First-principles data

L12 LaTl3 [Pm-3m] by r²SCAN → mean Bader basin volume (La) 24.4 Å³, mean Bader basin volume (Tl) 30.2 Å³
VMn₅Si₂ [R3̄m, no. 166] by r²SCAN → mean Bader basin volume (V) 9.1 Å³, mean Bader basin volume (Mn) 10.9 Å³, mean Bader basin volume (Si) 12.9 Å³
Ti₂CoB₂ [P4/mbm, no. 127] by r²SCAN → mean Bader basin volume (Ti) 8.7 Å³, mean Bader basin volume (Co) 13.1 Å³, mean Bader basin volume (B) 10.8 Å³
C8H16CuN6O7 [P-1] by r2SCAN+rVV10 → mean Bader basin volume (Cu) 10.2 Å³, mean Bader basin volume (C) 8.7 Å³, mean Bader basin volume (O) 17.3 Å³, mean Bader basin volume (N) 13.5 Å³, mean Bader basin volume (H) 3.4 Å³
Y₁₂Ni₆Ag [Im3̄, no. 204] by r²SCAN → mean Bader basin volume (Y) 20.4 Å³, mean Bader basin volume (Ni) 25.9 Å³, mean Bader basin volume (Ag) 42.5 Å³
RbCeNiSe3 [Cmcm] by r2SCAN+rVV10 → mean Bader basin volume (Rb) 27.6 Å³, mean Bader basin volume (Ce) 19.4 Å³, mean Bader basin volume (Ni) 14.6 Å³, mean Bader basin volume (Se) 34.8 Å³
Ti₂Mo₄Ga₃C₃ [C2/c, no. 15] by r²SCAN → mean Bader basin volume (Ti) 9.4 Å³, mean Bader basin volume (Mo) 14.1 Å³, mean Bader basin volume (Ga) 17.9 Å³, mean Bader basin volume (C) 10.1 Å³
MgAg₃Ga₃ [R3̄, no. 148] by r²SCAN → mean Bader basin volume (Mg) 6.6 Å³, mean Bader basin volume (Ag) 22.7 Å³, mean Bader basin volume (Ga) 19.6 Å³